We ran r²SCAN+rVV10 and r²SCAN on NH4In(C2O4)2·2H2O (P6222, No. 180) (remark: signs depend on the cell's orientation) and found that its piezoelectric strain coefficient d14 is 4.2 pC/N.
When BaLaBS4 (P21/m) (at 300 K) is calculated with DFT-r2SCAN, the percentage ratio of third-order to harmonic forces under classical thermal sampling is 17, the percent of heat-carrying phonon scattering due to four-phonon processes is 17 and the percentage contribution of tunneling to thermal conductivity is 18.
When Ba2O3Pt (Immm, No. 71) is calculated with HSE06+SOC, the S_undoped(900 K) is -674 μV/K.
When AgAs2Ga3Se2 (P-4m2, No. 115) (for T = 300 K) is calculated with DFT-r2SCAN, the κ_L,a is 2.9 W/mK, the b-axis lattice thermal conductivity is 2.9 W/mK and the phonon thermal conductivity parallel to c is 0.93 W/mK.
When y-O7Si2Y2 is calculated with DFT-r2SCAN, the one-dimensional rms displacement of Y atoms at 0 K is 0.036 Å, the one-dimensional rms displacement of Si atoms at 0 K is 0.040 Å and the one-dimensional rms displacement of O atoms at 0 K is 0.056 Å.
When C6N6O3 (P63/m, No. 176) is calculated with r²SCAN+rVV10, the avg. on-site spring constant k of C is 726 N/m, the avg. on-site spring constant k of O is 444 N/m and the avg. on-site spring constant k of N is 814 N/m.
We ran DFT-r2SCAN on Cu4La3O2P4 (I4/mmm, No. 139) and found that its one-dimensional rms displacement of La atoms at 0 K is 0.033 Å, its one-dimensional rms displacement of Cu atoms at 0 K is 0.052 Å, its one-dimensional rms displacement of P atoms at 0 K is 0.050 Å and its one-dimensional rms displacement of O atoms at 0 K is 0.056 Å.
We ran HSE06+SOC on conduction electrons in AlB3O7Sr (Cmme, No. 67) and found that its Seebeck coefficient at 300 K and a carrier concentration of 1e+18 cm⁻³ is -455 μV/K, its Seebeck coefficient at 300 K and a carrier concentration of 1e+19 cm⁻³ is -261 μV/K, its Seebeck coefficient at 300 K and a carrier concentration of 1e+20 cm⁻³ is -98 μV/K and its Seebeck coefficient at 300 K and a carrier concentration of 1e+21 cm⁻³ is -32 μV/K.